Computed values

When a (310)-oriented surface of monoclinic MgMoO₃ [C2/m] is calculated with r²SCAN, the ionization potential is 4.2 eV.
We ran r2SCAN+rVV10 on a (001)-oriented surface of monoclinic TaReO₆ [P2₁] and found that its ionization potential is 7.9 eV.